{"formula": "Cd4HgSeTe4", "sg": "P1", "xc": "SCAN", "hole effective mass (harmonic mean over directions) [mₑ]": 0.122}
{"formula": "Na4H8InBO8Cl2", "sg": "P-4m2", "xc": "PBEsol", "remark": "doubtful", "hole effective mass (harmonic mean over directions) [mₑ]": 6.402}
{"formula": "InSbSe", "sg": "Pm", "xc": "HSE06+D3", "hole effective mass (harmonic mean over directions) [mₑ]": 0.927}
{"formula": "CdAt2", "sg": "R-3m", "case": "2D slab, 1 ML", "xc": "LAK", "hole effective mass (harmonic mean over directions) [mₑ]": 0.507}
{"formula": "Sc2TiO5", "sg": "Cmcm", "xc": "PBEsol", "hole effective mass (harmonic mean over directions) [mₑ]": 1.372}
{"formula": "Mg3Sn5O8", "sg": "Cmm2", "case": "2D slab, 1 ML", "xc": "HLE17", "hole effective mass (harmonic mean over directions) [mₑ]": 3.358}
{"formula": "Mg2Al2S5", "sg": "C2/m", "xc": "r²SCAN+D3(BJ)", "hole effective mass (harmonic mean over directions) [mₑ]": 0.859}
{"formula": "MoSeTe", "sg": "P63mc", "case": "2D slab, 2 monolayers", "xc": "LDA", "remark": "doubtful", "hole effective mass (harmonic mean over directions) [mₑ]": 1.761}
{"formula": "GeAs2Te4", "sg": "R-3m", "case": "sheet, 1 layer", "xc": "TASK", "hole effective mass (harmonic mean over directions) [mₑ]": 0.141}
{"formula": "InAlTe3", "sg": "P21/c", "xc": "mBEEF", "hole effective mass (harmonic mean over directions) [mₑ]": 0.718}
{"formula": "Be3HgMgZnTe6", "sg": "Cm", "xc": "PBEsol", "hole effective mass (harmonic mean over directions) [mₑ]": 0.428, "Be3HgZn2Te6–Be3HgMg2Te6 mixing energy (P3m1 endmembers as reference) [meV per atom]": 3.490}
{"formula": "KCaAs", "sg": "P4/nmm", "xc": "r²SCAN", "remark": "doubtful: two programs disagree under PBEsol", "hole effective mass (harmonic mean over directions) [mₑ]": 2.447}
{"formula": "Mg2GaAlIn2O8", "sg": "Cm", "xc": "LAK", "hole effective mass (harmonic mean over directions) [mₑ]": 1.473}
{"formula": "B4AsP3", "sg": "P-43m", "xc": "LAK", "hole effective mass (harmonic mean over directions) [mₑ]": 0.261, "optical transition energy (median) [eV]": 6.570, "BP–BAs mixing energy (F-43m endmembers as reference) [meV per atom]": 15.58}
{"formula": "CsKHgTe", "sg": "P4222", "xc": "r²SCAN", "hole effective mass (harmonic mean over directions) [mₑ]": 0.774}
{"formula": "Na4AlGaF10", "sg": "C2/m", "xc": "AK13", "remark": "doubtful", "hole effective mass (harmonic mean over directions) [mₑ]": 5.819}